We ran LAK on r2SCAN geometries on an O atom (bonded to 1 In and 2 Ga; 3.39 Å from the defect) at an O vacancy (charge +2; the missing O was bonded to 2 In and 1 Ga; nearest metals In at 2.3 Å, In at 2.4 Å, Ga at 3.3 Å, In at 3.4 Å and In at 3.6 Å) in amorphous oxide of In and Ga in the atomic ratio 1:1 (remark: such values missed their lab check; a learned potential made the glass) and found that its ¹⁷O quadrupole coupling C_Q (eQV_zz/h) is 5.93 MHz.
When an O atom (bonded to 2 In and 1 Ga; 3.03 Å from the defect) at an O vacancy (charge 0; the missing O was bonded to 2 In and 1 Ga; nearest metals In at 1.6 Å, Ga at 1.8 Å, In at 2.7 Å, Ga at 3.0 Å and Ga at 3.3 Å) in amorphous oxide of In and Ga in the atomic ratio 1:2 is calculated with LAK on r2SCAN geometries (remark: such values missed their lab check; a learned potential made the glass), the ¹⁷O quadrupole coupling C_Q (eQV_zz/h) is 5.25 MHz.
We ran LAK on r2SCAN geometries on an O atom (bonded to 2 In and 1 Ga; 2.73 Å from the defect) at an O vacancy holding two H (charge 0; as two H on metals; the missing O was bonded to 2 In and 2 Ga; nearest metals Ga at 1.6 Å, Ga at 1.9 Å, In at 2.9 Å, In at 3.4 Å and In at 3.5 Å) in amorphous mixed oxide of indium, gallium and zinc in the atomic proportions 3:2:1 (remark: such values missed their lab check; a learned potential made the glass; includes a lasting rearrangement of the glass) and found that its ¹⁷O quadrupole coupling C_Q (eQV_zz/h) is 5.80 MHz.
We ran r2SCAN with semicore states on an O atom (bonded to 3 In and 1 Ga at 1.93 to 2.27 Å) in amorphous In-Ga oxide (In:Ga = 3:1) (defect-free, quenched sample 8) (remark: such values missed their lab check; a learned potential made the glass) and found that its ¹⁷O quadrupole coupling C_Q (eQV_zz/h) is 1.59 MHz.
When an O atom (bonded to 1 In and 2 Ga; to 2 In and 2 Ga without the defect; 2.50 Å from the defect) at an O vacancy holding one H (charge -1; as H on metal; the missing O was bonded to 2 In and 1 Ga; nearest metals Ga at 1.5 Å, In at 2.0 Å, In at 2.6 Å, In at 3.2 Å and Ga at 3.2 Å) in amorphous In-Ga oxide (In:Ga = 2:1) is calculated with HSE06 on r2SCAN geometries (remark: such values missed their lab check; a learned potential made the glass; it may ionize in a larger cell; metals trap two of the electrons, and in HSE06 such forms are almost never as stable as charge +1; the sign means little, as η is near 1), the ¹⁷O quadrupole coupling C_Q (eQV_zz/h) is 4.12 MHz.
When an O atom (bonded to 1 In and 2 Ga; to 1 In, 2 Ga and 1 Zn without the defect; 2.64 Å from the defect) at an O vacancy (charge +2; the missing O was bonded to 2 In, 1 Ga and 1 Zn; nearest metals In at 2.3 Å, In at 2.5 Å, Ga at 2.5 Å, Zn at 2.5 Å and In at 3.3 Å) in amorphous mixed oxide of indium, gallium and zinc in the atomic proportions 1:2:1 is calculated with HSE06 on r2SCAN geometries (remark: such values missed their lab check; a learned potential made the glass), the ¹⁷O quadrupole coupling C_Q (eQV_zz/h) is 4.51 MHz.
We ran DFT-r2SCAN on an O atom (bonded to 4 In; 3.84 Å from the defect) at an O vacancy with one H 2.2 Å away (charge -1; as H on metal; the missing O was bonded to 2 In and 1 Zn; the metals nearest to the vacant site are In at 1.6 Å, Zn at 1.7 Å, In at 2.4 Å, Ga at 3.3 Å and In at 3.5 Å) in amorphous mixed oxide of indium, gallium and zinc in the atomic proportions 3:1:1 (remark: such values missed their lab check; a learned potential made the glass; it may ionize in a larger cell; metals trap two of the electrons, and in HSE06 such forms are almost never as stable as charge +1) and found that its ¹⁷O quadrupole coupling C_Q (eQV_zz/h) is -1.95 MHz and its asymmetry ηQ of the quadrupole coupling tensor is 0.58.
We ran LAK on r2SCAN geometries on an O atom (bonded to 3 Ga and 1 Zn at 1.85 to 2.29 Å) in amorphous Ga-Zn oxide (Ga:Zn = 2:1) (defect-free, quenched sample 3) (remark: such values missed their lab check; a learned potential made the glass) and found that its ¹⁷O quadrupole coupling C_Q (eQV_zz/h) is 2.16 MHz.
When an O atom (bonded to 1 Ga and 3 Zn; 3.96 Å from the defect) at an O vacancy holding one H (charge -1; as H on metal; the missing O was bonded to 2 Ga and 1 Zn; nearest metals Ga at 1.8 Å, Ga at 1.8 Å, Zn at 2.4 Å, Zn at 3.0 Å and Zn at 3.3 Å) in amorphous oxide of Ga and Zn in the atomic ratio 1:1 is calculated with DFT-r2SCAN (remark: such values missed their lab check; a learned potential made the glass; metals trap two of the electrons), the ¹⁷O quadrupole coupling C_Q (eQV_zz/h) is 2.55 MHz and the asymmetry ηQ of the quadrupole coupling tensor is 0.61.
When an O atom (bonded to 1 In and 2 Ga; 2.85 Å from the defect) at an O vacancy holding one H (charge -1; as H on metal; the missing O was bonded to 1 In and 2 Ga; nearest metals Ga at 1.4 Å, Ga at 1.6 Å, In at 2.4 Å, Ga at 2.9 Å and Ga at 3.4 Å) in amorphous oxide of In and Ga in the atomic ratio 1:5 is calculated with DFT-r2SCAN (remark: such values missed their lab check; a learned potential made the glass; metals trap two of the electrons, and in HSE06 such forms are almost never as stable as charge +1), the ¹⁷O quadrupole coupling C_Q (eQV_zz/h) is 5.88 MHz and the asymmetry ηQ of the quadrupole coupling tensor is 0.78.
When an O atom (bonded to 1 In and 2 Ga; to 2 In and 2 Ga without the defect; 3.60 Å from the defect) at interstitial H (charge -1; as H on metal; nearest metals In at 1.8 Å, Ga at 1.9 Å, In at 2.5 Å, Zn at 2.6 Å and In at 3.2 Å) in amorphous mixed oxide of indium, gallium and zinc in the atomic proportions 2:3:1 is calculated with DFT-r2SCAN (remark: such values missed their lab check; a learned potential made the glass; usually not the lowest form at this charge), the ¹⁷O quadrupole coupling C_Q (eQV_zz/h) is 4.93 MHz and the asymmetry ηQ of the quadrupole coupling tensor is 0.72.
We ran LAK on r2SCAN geometries on an O atom (bonded to 2 Ga and 1 Zn; 3.93 Å from the defect) at an O vacancy holding one H (charge -1; as H on metal; the missing O was bonded to 2 Ga and 1 Zn; nearest metals Ga at 1.6 Å, Zn at 1.7 Å, Ga at 1.9 Å, Ga at 2.9 Å and Zn at 3.4 Å) in amorphous mixed oxide of indium, gallium and zinc in the atomic proportions 1:3:2 (remark: such values missed their lab check; a learned potential made the glass; it may ionize in a larger cell; metals trap two of the electrons, and in HSE06 such forms are almost never as stable as charge +1; the sign means little, as η is near 1) and found that its ¹⁷O quadrupole coupling C_Q (eQV_zz/h) is -4.34 MHz.
When an O atom (bonded to 2 Ga and 1 Zn at 1.83 to 1.96 Å) in amorphous In-Ga-Zn oxide (In:Ga:Zn = 1:3:6) (defect-free, quenched sample 6) is calculated with r2SCAN with semicore states (remark: such values missed their lab check; a learned potential made the glass), the ¹⁷O quadrupole coupling C_Q (eQV_zz/h) is 5.12 MHz.
We ran LAK on r2SCAN geometries on an O atom (bonded to 3 In; 3.95 Å from the defect) at an O vacancy (charge +2; the missing O was bonded to 3 In; nearest metals In at 2.3 Å, In at 2.4 Å, In at 3.3 Å, In at 3.4 Å and In at 4.0 Å) in glassy In2O3 (remark: such values missed their lab check; a learned potential made the glass; includes a lasting rearrangement of the glass) and found that its ¹⁷O quadrupole coupling C_Q (eQV_zz/h) is 4.90 MHz.
When an O atom (bonded to 3 In; 2.80 Å from the defect) at an O vacancy with one H 3.7 Å away (charge -1; as H on metal; the missing O was bonded to 2 In and 2 Zn; the metals nearest to the vacant site are Zn at 1.8 Å, In at 2.0 Å, Zn at 2.3 Å, In at 2.7 Å and In at 3.4 Å) in amorphous mixed oxide of indium, gallium and zinc in the atomic proportions 5:1:6 is calculated with DFT-r2SCAN (remark: such values missed their lab check; a learned potential made the glass; it may ionize in a larger cell; metals trap two of the electrons, and in HSE06 such forms are almost never as stable as charge +1), the ¹⁷O quadrupole coupling C_Q (eQV_zz/h) is 4.43 MHz and the asymmetry ηQ of the quadrupole coupling tensor is 0.31.
When an O atom (bonded to 4 Zn; 3.07 Å from the defect) at an O vacancy holding two H (charge 0; as two H on metals; the missing O was bonded to 4 Zn; nearest metals Zn at 1.6 Å, Zn at 1.8 Å, Zn at 2.3 Å, Zn at 2.6 Å and Zn at 3.4 Å) in amorphous oxide of Ga and Zn in the atomic ratio 1:2 is calculated with HSE06 on r2SCAN geometries (remark: such values missed their lab check; a learned potential made the glass; the sign means little, as η is near 1), the ¹⁷O quadrupole coupling C_Q (eQV_zz/h) is -1.74 MHz.
We ran HSE06 on r2SCAN geometries on an O atom (bonded to 1 Ga and 3 Zn; 3.22 Å from the defect) at interstitial H (charge +1; as a hydroxyl; nearest metals Zn at 2.5 Å, Zn at 2.5 Å, Zn at 2.6 Å, Zn at 2.8 Å and Zn at 2.9 Å) in amorphous oxide of Ga and Zn in the atomic ratio 1:5 (remark: such values missed their lab check; a learned potential made the glass; includes a lasting rearrangement of the glass) and found that its ¹⁷O quadrupole coupling C_Q (eQV_zz/h) is 1.95 MHz.
When an O atom (bonded to 1 In, 1 Ga and 1 Zn; 2.32 Å from the defect) at an O vacancy holding one H (charge -1; as H on metal; the missing O was bonded to 1 In, 1 Ga and 1 Zn; nearest metals Zn at 1.7 Å, In at 1.9 Å, Ga at 2.3 Å, Ga at 2.6 Å and Ga at 3.1 Å) in glassy InGaZnO4 is calculated with LAK on r2SCAN geometries (remark: such values missed their lab check; a learned potential made the glass; it may ionize in a larger cell; metals trap two of the electrons, and in HSE06 such forms are almost never as stable as charge +1), the ¹⁷O quadrupole coupling C_Q (eQV_zz/h) is 5.18 MHz.
When an O atom (bonded to 3 Ga at 1.89 to 2.14 Å) in amorphous Ga2O3 (defect-free, quenched sample 5) is calculated with LAK on r2SCAN geometries (remark: such values missed their lab check; a learned potential made the glass), the ¹⁷O quadrupole coupling C_Q (eQV_zz/h) is 4.70 MHz.
When an O atom (bonded to 2 In and 2 Zn; 3.14 Å from the defect) at interstitial H (charge +1; as a hydroxyl; nearest metals Zn at 2.3 Å, Zn at 2.4 Å, Zn at 2.5 Å, In at 2.6 Å and Zn at 2.7 Å) in amorphous oxide of In and Zn in the atomic ratio 1:2 is calculated with HSE06 on r2SCAN geometries (remark: such values missed their lab check; a learned potential made the glass; includes a lasting rearrangement of the glass), the ¹⁷O quadrupole coupling C_Q (eQV_zz/h) is 2.68 MHz.
When an O atom (bonded to 3 Ga; 3.33 Å from the defect) at interstitial H (charge -1; as H on metal; nearest metals Ga at 1.6 Å, Ga at 1.8 Å, Zn at 2.8 Å, Ga at 3.1 Å and In at 3.2 Å) in amorphous mixed oxide of indium, gallium and zinc in the atomic proportions 1:4:1 is calculated with LAK on r2SCAN geometries (remark: such values missed their lab check; a learned potential made the glass; usually not the lowest form at this charge), the ¹⁷O quadrupole coupling C_Q (eQV_zz/h) is 4.99 MHz.
We ran r2SCAN with semicore states on an O atom (bonded to 4 Zn at 1.93 to 2.01 Å) in amorphous oxide of In and Zn in the atomic ratio 1:3 (defect-free, melt-quenched sample 5) (remark: such values missed their lab check; a learned potential made the glass) and found that its ¹⁷O quadrupole coupling C_Q (eQV_zz/h) is -1.15 MHz.
We ran r2SCAN with semicore states on an O atom (bonded to 2 In, 1 Ga and 1 Zn at 1.96 to 2.21 Å) in amorphous mixed oxide of indium, gallium and zinc in the atomic proportions 4:1:1 (defect-free, melt-quenched sample 6) (remark: such values missed their lab check; a learned potential made the glass) and found that its ¹⁷O quadrupole coupling C_Q (eQV_zz/h) is -1.12 MHz.
We ran DFT-r2SCAN on an O atom (bonded to 3 Ga; 2.38 Å from the defect) at interstitial H (charge +1; as a hydroxyl; nearest metals Ga at 2.4 Å, Ga at 2.4 Å, Ga at 2.5 Å, Ga at 2.9 Å and Zn at 3.1 Å) in amorphous oxide of Ga and Zn in the atomic ratio 5:1 (remark: such values missed their lab check; a learned potential made the glass) and found that its ¹⁷O quadrupole coupling C_Q (eQV_zz/h) is 6.44 MHz and its asymmetry ηQ of the quadrupole coupling tensor is 0.20.